Simulation summary

LDA on PBEsol geometries run on cobalt disilicide [Fm-3m], randomly distributed substitutional Zn on Co sites, 9% of Co sites, equivalent to 2.9 per 100 total lattice sites finished: density of states at the Fermi level = 0.26 states/(eV atom)
LAK on r2SCAN geometries run on amorphous Ga-Zn mixed oxide with a molar Ga-to-Zn ratio of 1:2, O atom (bonded to 1 Ga and 2 Zn; 2.87 Å from the defect) at an O vacancy holding two H (charge 0; as two H on metals; the missing O was bonded to 2 Ga and 1 Zn; nearest metals Zn at 1.7 Å, Ga at 2.3 Å, Ga at 2.3 Å, Zn at 3.4 Å and Ga at 3.4 Å) (remark: such values missed their lab check; a learned potential made the glass) finished: ¹⁷O QCC (C_Q) = 5.06 MHz